GdCaNaF$_6$ (P3) by hybrid DFT (HSE06) => theoretical band gap 9.79 eV
CdHg$_4$S$_5$ (P3m1) by hybrid DFT (HSE06) => theoretical band gap 0.66 eV
EuSi$_6$ON$_8$ (Imm2) by hybrid DFT (HSE06) => theoretical band gap 3.68 eV
PtCuBi$_2$O$_6$ (P2$_1$/c) by hybrid DFT (HSE06) => theoretical band gap 2.01 eV